compound; case; functional; remark; result
Ta monomer on bare TiN(100); -; r²SCAN+rVV10; "this method missed its lab check on barriers; the program warned about an electronic state"; hopping diffusion barrier in the easiest direction 0.478 eV
free-standing HfO2 slab (parent phase: polar orthorhombic Pca21, orientation: (101), cation layers: 8); polar direction c, surface excess of 1 O per 36 Å² on each side, as peroxo species; PBEsol on r²SCAN+rVV10 geometries; "not checked against measurements; it may have no barrier to the lower form; only metastable"; vacuum level at the polarization's positive face minus that at its negative face -1.97 eV
amorphous SiO2 with 1.4 free OH per nm²; "etch step (*O)2SiF2 + HCl(g) → (*O)SiClF2 + *OH (HCl breaking the Si-O back bond; once the site has reacted with 1 HF), at the Si that starts bonded to F at 1.58, F at 1.58, O at 1.59 and O at 1.60 Å, whose 1.60 Å bond breaks, 1.45 nm² cell"; RPBE//r²SCAN+rVV10; "r2SCAN+rVV10 missed its lab check on barriers; one patch of a glass that a learned potential made; one site of one small amorphous model; the surface is metastable, as it has a lower form"; "activation barrier (from the adsorbed state) 1.26 eV; transition-state energy (relative to the separated reactants) 1.39 eV; reverse barrier 0.85 eV; overall barrier (largest rise from any state to a later one) 1.39 eV"
amorphous InGaZnO4; "O atom (bonded to 1 In, 1 Ga and 1 Zn; 3.06 Å from the defect) at interstitial H (charge -1; as H on metal; nearest metals Zn at 1.7 Å, Zn at 1.7 Å, Ga at 2.8 Å, Zn at 3.4 Å and Ga at 3.5 Å)"; LAK on r²SCAN geometries; "such values missed their lab check; a learned potential made the glass; usually not the lowest form at this charge; includes a lasting rearrangement of the glass"; quadrupole coupling C_Q of ¹⁷O 5.14 MHz
Σ27 (552)[1-10] symmetric tilt grain boundary in CsCl-type NiAl; -; LAK + Landauer transport; the same calculation in r2SCAN missed its lab check on pure metals' clean boundaries; "specific resistance 1.07 fΩ m²; mean electron reflection probability 53.0 %; Landauer conductance per area 0.4942 ×10¹⁵ S/m²"
amorphous ZrO2 film on amorphous Al2O3; "O atom (bonded to 3 Zr at 2.08 to 2.31 Å; 5.2 Å from the defect's centre; 4.5 Å into the amorphous ZrO2 from the interface) at an O vacancy (charge +1; spin moment 1 μB; 1.7 Å into the amorphous ZrO2 from the interface) in a stack"; PBEsol ΔSCF on HSE06 geometries; "atoms' shifts narrowly missed their lab check; one small model of the interface; includes a wider rearrangement of the stack; the carrier is trapped on other atoms nearby"; "initial-state part of the O 1s shift (relative to the same atom without the defect) 0.56 eV; final-state (screening) part of the O 1s shift (relative to the same atom without the defect) -0.02 eV"
O-decorated Σ17 [001](530) symmetric tilt GB of bcc-Mo; interstitial, 1.15 solute atoms/nm²; LAK + Landauer transport; "the same calculation in r2SCAN missed its lab check on pure metals' clean boundaries; may not be converged"; "specific resistance added to the clean boundary's -0.010 fΩ m²; specific resistance 0.926 fΩ m²; mean electron reflection probability 51.7 %; Landauer conductance per area 0.5580 ×10¹⁵ S/m²"
corundum (Al2O3); point defect Zr_Al, charge -1, spin 1, about C3 symmetry, nucleus: Al with 6 O at 1.82 to 2.01 Å, 3.45 Å from the atom with the most spin, mean of 3 alike; r²SCAN on HSE06 geometries; the isotropic part lacks core polarization; "isotropic ²⁷Al hyperfine coupling a 9.19 MHz; axial ²⁷Al hyperfine coupling b (A∥ = a + 2b) 0.64 MHz"